First-principles data

PBEsol predicts that BaRuN₃ in Cmcm, No. 63 (cell parameters taken from CaRuN₃) has a computed band gap of 0.0 eV.